First-principles data

At the r2SCAN+U level, CoMnRh2O6 (space group R3, no. 146) shows a calculated density of 6.73 g/cm³ and an energy relative to the most stable decomposition products of 49 meV atom⁻¹.
According to r2SCAN, MnB4 (space group Immm, no. 71) has a calculated density of 4.48 g/cm³, an energy relative to the most stable decomposition products of 12 meV atom⁻¹, a cohesive energy of 5.82 eV atom⁻¹ and an electronic DOS g(E_F) of 0.06 per eV per atom. In the lab, MnB4 (C2/m) shows a density of 4.45 g/cm³ (X-ray density).
At the PBE level, Ba2GeSe4 (space group P21/m, no. 11) shows a calculated density of 4.89 g/cm³ and a cohesive energy of 3.94 eV atom⁻¹.
According to r2SCAN, TaMn2B (space group Fm-3m) has a calculated density of 11.10 g/cm³, a cohesive energy of 4.87 eV atom⁻¹ and an electronic DOS g(E_F) of 0.577 per eV per atom.
At the r2SCAN level, Y2Os3Al (space group R-3m, no. 166) shows a calculated density of 11.88 g/cm³, a cohesive energy of 6.44 eV atom⁻¹ and an electronic DOS g(E_F) of 0.81 per eV per atom.
At the r2SCAN level, Ti2Be3P (space group P63/mmc, no. 194) (without spin polarization) shows a calculated density of 3.87 g/cm³, a cohesive energy of 4.54 eV atom⁻¹ and an electronic DOS g(E_F) of 0.498 per eV per atom.
According to r2SCAN, Sr4Ni3O9 (space group C2, no. 5) has a calculated density of 5.51 g/cm³, an energy relative to the most stable decomposition products of 31 meV atom⁻¹ and a cohesive energy of 5.01 eV atom⁻¹.
According to r2SCAN, YAgAl (space group P-62m, no. 189) has a calculated density of 5.82 g/cm³, an energy relative to the most stable decomposition products of 23 meV atom⁻¹, a cohesive energy of 3.97 eV atom⁻¹ and an electronic DOS g(E_F) of 0.57 per eV per atom.
At the r2SCAN+D4 level, N2S5O3 (space group P1, no. 1) (without spin polarization) shows a calculated density of 2.04 g/cm³.
At the r2SCAN level, La3In (space group P63/mmc, no. 194) shows a calculated density of 6.69 g/cm³, an energy relative to the most stable decomposition products of -21 meV atom⁻¹, a cohesive energy of 3.94 eV atom⁻¹ and an electronic DOS g(E_F) of 1.10 per eV per atom.
At the r2SCAN level, ThIrPd (space group I4/mmm) shows a calculated density of 14.54 g/cm³, a cohesive energy of 6.66 eV atom⁻¹ and an electronic DOS g(E_F) of 0.328 per eV per atom.
According to r2SCAN, Ag2ReO4 (space group P3m1, no. 156) has a calculated density of 6.06 g/cm³, an energy relative to the most stable decomposition products of 93 meV atom⁻¹ and a cohesive energy of 4.64 eV atom⁻¹.
According to r2SCAN+U, CrC2O4 (space group C2/m, no. 12) has a calculated density of 2.62 g/cm³ and an energy relative to the most stable decomposition products of 219 meV atom⁻¹.
At the r2SCAN+rVV10 level, 2H-GdI2 shows a calculated density of 6.24 g/cm³, an energy relative to the most stable decomposition products of -72 meV atom⁻¹ and a cohesive energy of 3.93 eV atom⁻¹.
At the r2SCAN+rVV10 level, Mg2Al2Te2S3 (space group Imm2, no. 44) shows a calculated density of 3.22 g/cm³, an energy relative to the most stable decomposition products of 89 meV atom⁻¹ and a cohesive energy of 3.91 eV atom⁻¹.
At the PBE level, Te (space group I4/mmm, no. 139) shows a calculated density of 6.43 g/cm³, an energy relative to the most stable decomposition products of 72 meV atom⁻¹, a cohesive energy of 2.34 eV atom⁻¹ and an electronic DOS g(E_F) of 0.54 per eV per atom. Experiment gives Te (P3121) a cohesive energy of 47 kcal/mol. Experiment gives Te (rhombic) a density of 6.24 g/cm³ (293 K).
At the r2SCAN+U level, FePO4 (space group Cc) shows a calculated density of 2.50 g/cm³ and an energy relative to the most stable decomposition products of 29 meV atom⁻¹. In experiments on FePO4 (α, P3121), the density is 3.05 g/cm³.
According to r2SCAN+U, LiMgFeF6 (space group P312, no. 149) has a calculated density of 3.58 g/cm³.
At the r2SCAN level, KN3 (space group C2/m, no. 12) shows a calculated density of 2.02 g/cm³ and a cohesive energy of 3.97 eV atom⁻¹. Measurements on KN3 (body-centred tetragonal, I4/mcm) find a density of 2.04 g/cm³.
According to r2SCAN+U, CdV2(P2O7)2 (space group P-1, no. 2) has a calculated density of 3.73 g/cm³ and an energy relative to the most stable decomposition products of -7 meV atom⁻¹.
At the r2SCAN level, EuPdIn4 (space group Cmcm) shows a calculated density of 8.30 g/cm³, an energy relative to the most stable decomposition products of -10 meV atom⁻¹, a cohesive energy of 3.23 eV atom⁻¹ and an electronic DOS g(E_F) of 0.42 per eV per atom.
According to r2SCAN+rVV10, Na2TcI6 (space group P-31m) has a calculated density of 4.75 g/cm³, an energy relative to the most stable decomposition products of 84 meV atom⁻¹ and a cohesive energy of 2.65 eV atom⁻¹.
At the r2SCAN level, CsNi3In5 (space group P6/mmm, no. 191) shows a calculated density of 6.21 g/cm³, an energy relative to the most stable decomposition products of 33 meV atom⁻¹, a cohesive energy of 3.17 eV atom⁻¹ and an electronic DOS g(E_F) of 0.33 per eV per atom.
At the r2SCAN level, LiTiMnH6 (space group P63mc, no. 186) (without spin polarization) shows a calculated density of 3.40 g/cm³ and a cohesive energy of 2.88 eV atom⁻¹.